Simulation summary

CHCCHC(C)CHC adsorbed on the Ru (10-11) facet by rev-vdW-DF2 -> closest C(ads)–Ru(surf) contact 2.07 angstrom, maximum C–C bond distance in the adsorbate 1.49 angstrom